Compound & Space group & Theory & Calculated VBM–CBM gap [eV] \\
\hline
LuAlO$_3$ & R3m & PBE0@PBE & 6.18 \\